DFT results

DFT (r2SCAN) gives nitrogen incorporated in place of oxygen in the amorphous InGaZnO$_{4}$ network (at an O site with original bond lengths of 1.83 and 1.85 Å (Ga–O) and 1.96 Å (Zn–O)) (remark: a learned potential made the glass; not checked against measurements, and a related check on crystals missed; one site in one model) an O-vacancy filling reaction energy vs. ½N$_{2}$ (q$_{empty}$ = 0, q$_{filled}$ = -1, E$_{F}$ at CBM, favorable below zero) of 0.16 eV and an O-vacancy filling reaction energy vs. ½N$_{2}$ (q$_{empty}$ = +2, q$_{filled}$ = -1, E$_{F}$ at CBM, favorable below zero) of 0.41 eV.